formula	symmetry	case	experiment	theory	result
L12 NbRh$_3$	-	-2% equibiaxial strain in (111)	unstrained NbRh3 (L1_2, Pm-3m): a = 3.865 Å	r2SCAN	lattice constant a 3.830 angstrom; ρ 11.88 g/cm^3; average nearest-neighbor distance 2.679 angstrom; shortest bond length from Nb to its first coordination sphere 2.679 angstrom; maximum first-shell bond length around niobium 2.736 angstrom; out-of-plane strain normal to (111) 1.104 %
Sr4S3O	C2/m	-	-	PBEsol	electron effective mass 0.61 m_e